First-principles data

When Cd3SiO in No. 74 is calculated with hybrid DFT (HSE06), the near-Fermi-level density of states (DOS, window half-width ≈ 0.2 eV) is 0.110 states/eV per atom.
We ran PBEsol+SOC on La3InO in No. 221 (on the lattice of Gd3InO) and found that its near-Fermi-level density of states (DOS, window half-width ≈ 0.2 eV) is 0.570 states/eV per atom.
When MgTiAg4 in No. 65 (+0.75% uniaxial strain along [100]) is calculated with HSE12, the near-Fermi-level density of states (DOS, window half-width ≈ 0.2 eV) is 0.290 states/eV per atom, the elastic strain energy is 0.508 meV/atom and the tension-positive uniaxial stress is 1.276 GPa.
When SnGe5Pb2 in No. 25 (-2.25% uniaxial strain along [001]) is calculated with MS1, the near-Fermi-level density of states (DOS, window half-width ≈ 0.2 eV) is 0.128 states/eV per atom.
We ran DFT (PBEsol) on Ru2Si in No. 225 and found that its near-Fermi-level density of states (DOS, window half-width ≈ 0.2 eV) is 1.107 states/eV per atom and its average band velocity magnitude at E_F is 5.032 10⁵ m/s.
When HfNb2P in No. 63 is calculated with hybrid DFT (HSE06), the near-Fermi-level density of states (DOS, window half-width ≈ 0.2 eV) is 0.308 states/eV per atom.
When V4AlSn in No. 97 (on the lattice of Ta4AlSn) is calculated with DFT (r2SCAN), the near-Fermi-level density of states (DOS, window half-width ≈ 0.2 eV) is 0.814 states/eV per atom, the polycrystalline shear modulus in the Voigt-Reuss-Hill approximation is 37.43 GPa, the E_Hill is 92.40 GPa, the C11 is 96.62 GPa, the C12 is 22.50 GPa and the C13 is 29.87 GPa.
When MoP in No. 187 (+1.2% shear strain between [11-20] and [0001]) is calculated with DFT (LDA), the near-Fermi-level density of states (DOS, window half-width ≈ 0.2 eV) is 0.379 states/eV per atom, the average band velocity magnitude at E_F is 6.357 10⁵ m/s, the elastic strain energy is 1.185 meV/atom and the τ_shear is 2.270 GPa.
We ran DFT (r2SCAN) on NbNi2Al in No. 123 and found that its near-Fermi-level density of states (DOS, window half-width ≈ 0.2 eV) is 0.653 states/eV per atom, its polycrystalline shear modulus in the Voigt-Reuss-Hill approximation is 87.75 GPa, its E_Hill is 228.5 GPa, its C11 is 271.0 GPa, its C12 is 147.7 GPa and its C13 is 154.0 GPa.
When Ti2MnPt2CuIn2 in P-4m2 is calculated with PBEsol+SOC, the near-Fermi-level density of states (DOS, window half-width ≈ 0.2 eV) is 0.788 states/eV per atom, the largest local magnetic moment (spin contribution) is 2.318 μB and the highest atom-resolved orbital moment m_L in absolute value is 0.028 μB.
When Mn5Mo2 in I4/mmm is calculated with r2SCAN+SOC (remark: doubtful), the near-Fermi-level density of states (DOS, window half-width ≈ 0.2 eV) is 1.008 states/eV per atom, the largest local magnetic moment (spin contribution) is 3.767 μB and the highest atom-resolved orbital moment m_L in absolute value is 0.011 μB.
We ran DFT (PBEsol) on NiAu2CuSn4 in C2/m and found that its near-Fermi-level density of states (DOS, window half-width ≈ 0.2 eV) is 0.345 states/eV per atom.
We ran DFT (r2SCAN) on HfFeNi6 in No. 123 (+2% uniaxial strain along [001], other dimensions held) and found that its near-Fermi-level density of states (DOS, window half-width ≈ 0.2 eV) is 0.539 states/eV per atom, its spin polarization ratio near the Fermi energy is -66.44 % and its largest local magnetic moment (spin contribution) is 3.290 μB.
We ran vdW-DF2 on Sc5PdAl4 in No. 123 (remark: doubtful) and found that its near-Fermi-level density of states (DOS, window half-width ≈ 0.2 eV) is 0.474 states/eV per atom.
We ran TASK on La2Pt4InSi3 in No. 115 (+2% biaxial strain in the (001) plane) and found that its near-Fermi-level density of states (DOS, window half-width ≈ 0.2 eV) is 0.433 states/eV per atom.
We ran HSEsol on La3Al4Ge2 in No. 12 and found that its near-Fermi-level density of states (DOS, window half-width ≈ 0.2 eV) is 0.291 states/eV per atom.
When CsKBi3 in Fmmm is calculated with DFT (PBEsol), the near-Fermi-level density of states (DOS, window half-width ≈ 0.2 eV) is 0.305 states/eV per atom.
When CrW3C2N2 in No. 156 is calculated with HISS+SOC, the near-Fermi-level density of states (DOS, window half-width ≈ 0.2 eV) is 0.266 states/eV per atom.
When TiMo3 in No. 225 (+3% biaxial strain in the (111) plane) is calculated with vdW-DF, the near-Fermi-level density of states (DOS, window half-width ≈ 0.2 eV) is 0.822 states/eV per atom and the average band velocity magnitude at E_F is 5.407 10⁵ m/s.
When Mn3Al in No. 123 is calculated with DFT (PBEsol), the near-Fermi-level density of states (DOS, window half-width ≈ 0.2 eV) is 1.116 states/eV per atom and the average band velocity magnitude at E_F is 2.097 10⁵ m/s.
When YHf2Al4 in No. 139 (+1.6% biaxial strain in the (001) plane) is calculated with DFT (r2SCAN) (remark: doubtful: the average over energy may be far from the value at the Fermi level itself, and can even change the other way), the near-Fermi-level density of states (DOS, window half-width ≈ 0.2 eV) is 0.726 states/eV per atom.
When RuPt2Ni2Ga5 in P4mm (on the lattice of RuPt2Ni2Al5) is calculated with TM, the near-Fermi-level density of states (DOS, window half-width ≈ 0.2 eV) is 0.376 states/eV per atom.
We ran revTPSS on NbWCr2 in No. 225 and found that its near-Fermi-level density of states (DOS, window half-width ≈ 0.2 eV) is 0.627 states/eV per atom and its average band velocity magnitude at E_F is 5.081 10⁵ m/s.
We ran DFT (r2SCAN) on InYAl in No. 189 (on the lattice of InYZn) and found that its near-Fermi-level density of states (DOS, window half-width ≈ 0.2 eV) is 0.538 states/eV per atom.